With r2SCAN with a full core hole, we obtain for an O atom (neighbours Ga at 1.94 Å (which has 4 O), Ga at 1.94 Å (4 O), Zn at 2.11 Å (4 O), In at 2.24 Å (5 O); 3.72 Å from the defect) at an O vacancy (charge +2; the missing O was bonded to 2 In, 1 Ga and 1 Zn; nearest metals Ga at 2.1 Å, In at 2.3 Å, Zn at 2.5 Å, In at 2.7 Å and Ga at 3.6 Å) in a-InGaZnO (In:Ga:Zn = 1:3:2) (broadening width 1 eV, energies corrected to reproduce the experimental peak in ZnO) (remark: not checked against measurements; a learned potential made the glass; includes a lasting rearrangement of the glass) a cross section at the 1st of 2 maxima in the O K-edge NEXAFS spectrum of 1.27 Mb and a X-ray absorption cross-section σ at the 2nd of 2 O K-edge peaks of 0.43 Mb.
Calculations on NaCl-type SnAs with RPBE + Boltzmann transport with electron-phonon scattering (remark: the same calculation in r2SCAN missed its lab check; the phonons aren't converged) yield a phonon contribution to the electrical resistivity at 295 K of 11.5 μΩ cm and an EMFP at 295 K (ρλ product / phonon-limited resistivity) of 8.57 nm.
With PBE0-D3(BJ)//ωB97X-D3(BJ), we obtain for gaseous YCl3(SMe2) (name: trichloro(dimethyl sulfide)yttrium) (remark: not checked against measurements; not a one-electron transition, so may not be a spectrum's first strong band) a vertical photodetachment energy of the anion (loosely associated fragments) of 4.66 eV.
With r2SCAN+rVV10, we obtain for HfO2 with the monoclinic P21/c structure and dual cation substitution by In (12.5%) and Ta (12.5%) (zero stress, one Hf24In4Ta4O64 special quasirandom structure (SQS)) (remark: not checked against measurements) a one third of the trace of the optical dielectric tensor of 4.68.
With r2SCAN+rVV10, we obtain for 1,3-diisopropylimidazol-2-ylidene adsorbed on clean W(110) (supercell area of 1.13 nm²) a closest C···W contact, C of the molecule to W of the surface of 2.13 Å, a closest N···W contact, N of the molecule to W of the surface of 2.12 Å, a largest C-N bond stretch on adsorption of 8 % and a net Bader charge of the adsorbed molecule of -1.22 e.
With r2SCAN+rVV10//rev-vdW-DF2, we obtain for the dissociation of adsorbed CH3C(CH3)OH into adsorbed CH3C(CH2)OH and H on Mo(110) (remark: the same calculation in rev-vdW-DF2 missed its lab check) an activation energy from the adsorbed reactant of 0.33 eV.
Calculations on a C atom (bonded to O and 2 C, and to Ti of the surface) of intact adsorbed acetone on bare TiN(100) surface (at a coverage of 0.86/nm²) with r2SCAN+rVV10 yield a C-O bond distance of 1.45 Å, a d_C-C of 1.52 Å, an adsorbate–surface C–Ti bond length of 2.26 Å and a z − z(top heavy atom of the adsorbate-free surface) of 2.1 Å.
Calculations on a Zn atom (bonded to 3 O; to 4 O without the defect; 1.92 Å from the defect) at an O vacancy (charge 0; the missing O was bonded to 2 Ga and 2 Zn; nearest metals Ga at 1.2 Å, Zn at 1.8 Å, Zn at 1.9 Å, Ga at 2.6 Å and Ga at 2.9 Å) in low-density a-InGaZnO4 (ρ = 5.53 g/cm³) with HSE06 on r2SCAN geometries (remark: such values missed their lab check; a learned potential made the glass) yield a ⁶⁷Zn NMR quadrupolar coupling parameter C_Q of -12.3 MHz.
Calculations on the gas-phase EI fragmentation pathway AsH2(NH2) + e⁻ → AsH(NH2) + H⁺ + 2e⁻ with B2GP-PLYP-D3(BJ)//ωB97X-D3(BJ) (remark: not checked against measurements) yield a thermodynamic threshold energy at 0 K of 16.37 eV.
Calculations on Zn on Si's site in beta-Si3N4 (space group P63/m) (net spin 1 μB at charge +1 and 2 μB at charge 0) with DD-r2SCAN (remark: the spin is unsure; a lower electronic state was found; such values missed their lab check) yield a Franck–Condon shift dFC in charge state 0, from the geometry of charge state +1 of 4.26 eV.
Calculations on RuMo2B2 (space group No. 58) (r2SCAN cell and atomic positions, with b > a > c) with r2SCAN + spin-orbit coupling + Boltzmann transport with a constant mean free path (remark: not checked against measurements) yield an orbital MR (B ⊥ I, Bλ = 100 T nm, three-axis average) of 4.9 %, an orbital MR (B ⊥ I, Bλ = 1000 T nm, three-axis average) of 100 %, a longitudinal orbital magnetoresistance Δρ/ρ at Bℓ = 100 T nm, averaged over three axes of 1.7 % and a longitudinal orbital magnetoresistance Δρ/ρ at Bℓ = 1000 T nm, averaged over three axes of 23 %.
Calculations on a monovacancy (V_Fe) in bcc Fe with RPBE yield a change in total magnetic moment due to the defect of 0.2 Bohr magnetons.
Calculations on gaseous Mo(MeCp) (name: (methylcyclopentadienyl)molybdenum) with B2GP-PLYP-D3(BJ)//ωB97X-D3(BJ) yield a doublet energy relative to the sextet without ZPE or thermal corrections of 0.09 eV and an Eel(quartet) − Eel(sextet) of 0.08 eV.
With one-shot HSE06 on r2SCAN+rVV10 orbitals and geometries, we obtain for a free-standing ZrO2 slab (parent phase: antipolar orthorhombic Pbca, orientation: (211), cation layers: 5) (indexed to lattice parameters 10.1, 5.3 and 5.1 Å, clean slab with relaxed in-plane lattice vectors, areas of the bulk-truncated slab) (remark: not checked against measurements; the k-mesh can miss a band edge) a VBM depth below the mean vacuum level of the two faces of 7.90 eV, a mean electron affinity of the two faces of 2.69 eV and a computed band gap (counting any surface states) of 5.21 eV.
With PBEsol ΔSCF on r2SCAN geometries, we obtain for a Hf atom (bonded to 6 O at 2.06 to 2.33 Å and 1 N at 2.44 Å; 3.4 Å from the defect's centre; 3.4 Å into the amorphous HfO2 from the electrode's outer plane) at C on O's site (in the electrode's outer plane) in a stack of TiN(001)/a-HfO2/TiN(001) (+5.2 O/nm²) (remark: atoms' shifts narrowly missed their lab check; one small model of the interface; the stack has a lower, rebuilt form; includes a wider rearrangement of the stack; atoms move off their sites; the oxide's binding energies are probably too high) a ΔEB(Hf 4f) relative to HfF4 vapor (solid referred to the Fermi level, vapor to the vacuum level) of -8.30 eV.
With r2SCAN+rVV10, we obtain for m-phase Hf0.5Zr0.5O2 with P21/c symmetry (epitaxial constraint: polar phase (111), biaxial strain +1%, orientation of lowest energy for this phase, 1 SQS, Hf16Zr16O64) an effective number of nearest neighbors of Hf of 6.7, an average first-shell bond length of Hf of 2.122 Å, an effective number of nearest neighbors of Zr of 6.7, an average first-shell bond length of Zr of 2.133 Å, an effective number of nearest neighbors of O of 3.4 and an average first-shell bond length of O of 2.124 Å.
Calculations on substitutional As at the Co site 0.1 Å below the Co/Si-terminated CoSi(100) surface with BEEF-vdW on rescaled rev-vdW-DF2 geometries (remark: the same calculation in rev-vdW-DF2 missed its lab check on pure metals; the clean slab may be magnetic; metastable, as the impurity lies lower away from the site) yield an E_f(As_Co) vs. AsH3(g) − 3/2 H2(g) and FM solid Co of -0.30 eV.
Calculations on the reaction Ir(hfac)(CO)2* + O* → Ir(CO)2* + CF3C(O)2CHC(CF3)O* on Ir(111) (hfac: hexafluoroacetylacetonate) with RPBE//rev-vdW-DF2 (remark: this method puts whole depositions too far uphill) yield a ΔE_rxn (species adsorbed separately) of -0.30 eV.
With PBEsol + Boltzmann transport with a constant relaxation time, we obtain for MgAlSi (space group Pnma) (r2SCAN structure, axes b < a < c) (remark: the same calculation in r2SCAN missed its lab check on Hall coefficients for a constant mean free path; a component's sign depends on the scattering that is assumed; so anisotropic that a polycrystal's value can lie far from the mean) an ordinary Hall coefficient for B ∥ a and ωcτ ≪ 1 at 295 K (RH < 0 for electrons) of -0.251 ×10⁻¹⁰ m³/C, a weak-field ordinary Hall coefficient at 295 K with the magnetic field along the b axis of -0.829 ×10⁻¹⁰ m³/C, a normal Hall coefficient at 295 K in a weak magnetic field parallel to c (negative for n-type conduction) of -0.389 ×10⁻¹⁰ m³/C and an orientationally averaged weak-field ordinary Hall coefficient at 295 K of -0.490 ×10⁻¹⁰ m³/C.
Calculations on dissolved Au in RuAl (space group Pm-3m) (rich limits set by the pure elements or spontaneous vacancies, ignoring other compounds) with r²SCAN (remark: this method missed its lab check; this route is in doubt) yield a Q (V_Ru mechanism, equilibrium, Ru-rich, from the most stable site) of 3.95 eV, an activation energy for Al-vacancy-mediated diffusion at equilibrium under Ru-rich conditions, referenced to the most stable site of 6.98 eV, an activation energy for Ru-vacancy-mediated diffusion at equilibrium under Al-rich conditions, referenced to the most stable site of 2.52 eV and a Q (V_Al mechanism, equilibrium, Al-rich, from the most stable site) of 11.24 eV.
Calculations on a Si dangling bond (backed by two Si and one Ge, a centre of the Pb family) near the interface of SiO2 on Si0.75Ge0.25(001) strained to Si (0.9 Å into the Si0.75Ge0.25 from interface 1, total charge +1, reaction: Si-H → bare Si + H in a nearby bond) with HSE (remark: one path at one site in one model; more than one step, with one saddle converged; the products have a lower arrangement; this method missed its lab check) yield a reverse barrier of 0.68 eV.
Calculations on an O vacancy near the interface of amorphous SiO2 on amorphous InGaZnO4 (2.2 Å into the amorphous InGaZnO4 from interface 2, total charge +1, reaction: H in the O vacancy → the vacancy + H on a nearby anion) with r2SCAN + harmonic transition-state theory (remark: one path at one site in one model; the products have a lower arrangement; only H's modes are counted; no tunnelling; not checked against measurements) yield a H/D KIE for the reverse step at 125 °C of 5.1 and a H/D KIE for the reverse step at 400 °C of 2.7.
Calculations on the aqueous conversion of [WO(HO2)(H2O2)(O2)(OH)] (pentagonal bipyramidal, singlet, ligand bound by 3 O and 2 OH, protonated at O and coordinated O ×2) to [WO(HO2)2(O2)(H2O)] (pentagonal bipyramidal, singlet, ligand bound by 4 O and 1 OH, protonated at O and coordinated O) (balanced by liquid water; ligand, in any protonation state: peroxide) with ωB97M-V/SMD//B3LYP-D4 with 12 explicit outer waters and a learned potential's vibrations (remark: not checked against measurements; unsure by about 10 kJ/mol) yield a standard ΔG at 25 °C of 7.0 kJ/mol.
Calculations on ZnAg2Mg (space group No. 225) with PBEsol + Boltzmann transport with electron-phonon scattering (remark: the same calculation in r2SCAN missed its lab check) yield a phonon contribution to the electrical resistivity at 295 K of 4.70 μΩ cm and an EMFP at 295 K (ρλ product / phonon-limited resistivity) of 18.5 nm.
Calculations on the dissociative attachment of a free electron to CF3CH2CF3 (gas phase, products CF3CHCF3⁻ and H) (parent molecule: 1,1,1,3,3,3-hexafluoropropane) with r2SCAN-D4//ωB97X-D3(BJ) (remark: not checked against measurements) yield a thermodynamic threshold energy at 0 K of 1.79 eV.
Calculations on a free-standing (110) film of 8 cation layers cut from tetragonal (P42/nmc) HfO2 (indexed on a 3.6 × 3.6 × 5.2 Å cell, bare) with r2SCAN+rVV10 (remark: this method missed its lab check; it may have no barrier to the lower form; only metastable) yield a bulk-referenced out-of-plane strain between cation planes 1 and 2 (labeled from the surface, two-face average) of 3.4 %, a bulk-referenced out-of-plane strain between cation planes 2 and 3 (labeled from the surface, two-face average) of 1.9 %, a bulk-referenced out-of-plane strain between cation planes 3 and 4 (labeled from the surface, two-face average) of 0.7 % and a bulk-referenced out-of-plane strain between cation planes 4 and 5 (labeled from the surface, two-face average) of 0.3 %.
Calculations on gaseous BH(AsH3) (name: (arsine)hydridoboron) with ωB97X-D3(BJ) (remark: a ground state's spin is unsure; a species has a lower, rearranged form; the neutral has a lower form) yield a Hirshfeld charge on B of -0.21 e, a net Hirshfeld charge on the single-atom hydrogen ligand of the central boron of -0.07 e, a Hirshfeld charge on the arsine ligand of 0.27 e, a Hirshfeld Nα − Nβ for the B atom of 1.39, a Hirshfeld spin density on the terminal H of the central B atom of 0.09 and a Hirshfeld spin population on the arsine ligand of 0.53.
Calculations on a Fe-for-Si substitution (Fe_Si) in 4H-SiC (4H polytype, charge 0, spin 2, on the hexagonal site of Si, about Cs symmetry, nucleus: C with 3 Si at 1.86 Å and 1 Fe at 1.98 Å, 1.98 Å from the atom with the most spin) with PBEsol on HSE06 geometries yield an A_iso(¹³C) of 5.58 MHz, an anisotropic ¹³C HFC A_aniso (A∥ = A_iso + 2A_aniso) of 3.44 MHz and a local spin population from Voronoi analysis of 0.186 electrons.
Calculations on fluorine incorporated in place of oxygen in an amorphous oxide of In, Ga and Zn in the atomic ratio 2:2:1 (charge -1, as a fluoride ion, with two electrons trapped near it, with F bonded to Ga at 1.93 Å, Zn at 2.17 Å, In at 2.60 Å) with r²SCAN (remark: a learned potential made the glass; in a larger cell the conduction band may take its electrons) yield a highest harmonic LVM wavenumber of the defect in a rigid host of 410 cm-1 and a Bader charge of that F of -0.80 e.
With rev-vdW-DF2, we obtain for the dissociation of adsorbed BCl3 into adsorbed BCl2 and Cl on Cu(111) (remark: this method missed its lab check) an activation energy from the adsorbed reactant of 0.19 eV and a saddle-point energy with respect to the gaseous reactant of -0.22 eV.
Calculations on LuRu (space group Pm-3m) (r2SCAN structure) with PBEsol + Boltzmann transport with a constant mean free path (remark: the same calculation in r2SCAN missed its lab check) yield an ordinary Hall coefficient R0 in the weak-field limit at 295 K (negative for electron-like carriers) of 1.15 ×10⁻¹⁰ m³/C.
With r2SCAN+rVV10, we obtain for pseudomorphic Zn on Ir(111) (remark: this method missed its lab check on wetting) an energy per atom to add ML 1, referenced to strain-free bulk metal (negative if wetting) of -0.89 eV, a differential formation energy per atom of monolayer 2 (reference: unstrained bulk metal) of -0.11 eV, a differential formation energy per atom of monolayer 3 (reference: unstrained bulk metal) of -0.03 eV, a Δγ = (EML/sub − E_sub − N E_bulk)/A of -2.24 J/m^2, a binding energy per atom of the first monolayer relative to free atoms (positive = bound) of 2.57 eV and an overlayer-to-subsurface energy difference per atom, E_sub − E_surf, for the first ML capped by one substrate layer of 0.39 eV.